InSe₂ (space group C2/m)
functional: r²SCAN+rVV10
In-site V_zz: 7.39 ×10²¹ V/m²
EFG asymmetry (In): 0.12
magnitude of the In quadrupole coupling constant: 138 MHz
position of the highest-frequency peak in the indium NQR spectrum: 22.9 MHz

Cs2LiVS4 (space group Fddd)
functional: r²SCAN+rVV10
S-site V_zz: 1.37 ×10²¹ V/m²
EFG asymmetry (S): 0.05
magnitude of the S quadrupole coupling constant: 2.31 MHz
position of the highest-frequency peak in the sulfur NQR spectrum: 1.15 MHz